DFT results

rock-salt magnesium monoxide, Sn replacing Mg (Sn(Mg)), charge +2, atom: Mg with 6 O at 2.04 to 2.16 Å, 3.1 Å from the defect by HSE06 ΔSCF on r2SCAN geometries (remark: such values missed their lab check, which had only other elements; the frozen core may make Mg's shifts 10 to 20% too large) → ΔBE(Mg 2p) vs. defect-free bulk 0.88 eV
wurtzite zinc monoxide in No. 186, Mg–Li defect pair (Mg(Zn)–Li(Zn)), charge -1, atom: Mg with 4 O at 1.92 to 1.98 Å, part of the defect by PBEsol ΔSCF on r2SCAN geometries (remark: such values missed their lab check, which had only other elements; the frozen core may make Mg's shifts 10 to 20% too large) → ΔE_B(Mg 2p) relative to Mg_Zn (q = 0) -0.50 eV